DFT results

r2SCAN+rVV10 gives a Hf atom (bonded to 3 N and 5 C, and to F of the surface) of intact adsorbed HfCp(NMe2)3 on fluorinated m-HfO2(-111) slab with 18.3 F atoms per nm² of surface (coverage 0.76 per nm²) (remark: the surface is metastable, as it has a lower form; a bond of the surface opens) a minimum Hf–N bond length of 2.02 Å, a largest bonded Hf–N distance of 2.32 Å, a minimum Hf–C bond length of 2.47 Å, a largest bonded Hf–C distance of 2.58 Å, an adsorbate–surface Hf–F bond length of 2.38 Å and a Δz above the uppermost heavy atom of the adsorbate-free surface of 2.8 Å.
r2SCAN+rVV10 predicts that a Hf atom (in C11H24HfN3; bonded to 3 N and 5 C, and to O of the surface) of reacted HfCp(NMe2)3 (turned into C11H24HfN3 (with H from the slab, on O)) on β-Si3N4(0001) with 6.0 OH and 6.0 NH per nm² (coverage 0.67 per nm²) (remark: the surface is metastable, as it has a lower form; other products may be lower) has a minimum Hf–N bond length of 2.03 Å, a largest bonded Hf–N distance of 2.40 Å, a minimum Hf–C bond length of 2.52 Å, a largest bonded Hf–C distance of 2.55 Å, an adsorbate–surface Hf–O bond length of 2.22 Å and a Δz above the uppermost heavy atom of the adsorbate-free surface of 2.3 Å.
r2SCAN+rVV10 predicts that a Hf atom (in C4H13HfN2O; bonded to 2 N and O, and to 3 O of the surface) of the adsorbed product of the step O-Hf(NMe2)3* + H2O → O-Hf(NMe2)2(OH)* + HNMe2 (earlier: Hf(NMe2)4 binds at O-H and loses NMe2 as HNMe2) on OH-terminated m-ZrO2(001) (7.5 bridging OH nm⁻²) (coverage 0.93 per nm²) (remark: the product may have lower forms) has a minimum Hf–N bond length of 2.06 Å, a largest bonded Hf–N distance of 2.07 Å, a Hf–O bond length of 2.08 Å, a distance from Hf to the nearest surface O atom of 2.17 Å, a maximum Hf–O bond distance to the substrate of 2.21 Å and a Δz above the uppermost heavy atom of the adsorbate-free surface of 1.1 Å.